Calculated properties

## GeSe, sheet, -1.5% biaxial strain in its plane
DFT (PBEsol) results
energy relative to the unstrained structure: 4.208 meV/atom
mean in-plane 2D stress (positive = tensile): -1.202 N/m